First-principles data

* amorphous In-Zn oxide (In:Zn = 5:1), In atom (bonded to 6 O at 2.04 to 2.49 Å), defect-free, quenched sample 7: LAK on r2SCAN geometries (remark: such values missed their lab check, which had only other elements; a learned potential made the glass) indium-115 quadrupolar coupling C_Q -290 MHz